Simulation summary

compound, case, method, remark, "mean ΔEDW,mig (flat wall, single step) [mJ/m²]"
180° domain wall on the (100) plane in tetragonal PbTi₀.₆₆₇Zr₀.₃₃₃O₃, "a random 180-site arrangement, no configurational averaging", HSE06 on r2SCAN+rVV10 geometries, not checked against measurements; the walls aren't all flat; the path didn't fully converge; may not be converged with the cell's length, 63
(101̄0) 180° domain wall in wurtzite Al₀.₇₉₆B₀.₂₀₄N, "zigzag IDB*, single disorder realization, 216 sites", HSE06 on r2SCAN+rVV10 geometries, not checked against measurements; the path didn't fully converge, 441